According to r²SCAN, Ruddlesden-Popper Sr2TiO4 in I4/mmm has a formation energy of -3.34 eV per atom. In the lab, it shows a formation enthalpy of -2309.2 kJ/mol, or -3.419 eV/atom (298 K).
According to PBE+D3, YNiSi3 in Cmmm has a formation energy of -0.77 eV per atom.